{"formula": "ZrGeSi₂O₈", "sg": "C2, #5", "case": "(100) biaxial strain, ε = -1.5%", "xc": "SevenNet-0 (machine-learned potential)", "total energy per atom referenced to zero strain [meV atom⁻¹]": 0.596, "average in-plane stress (tensile positive) [GPa]": -0.308}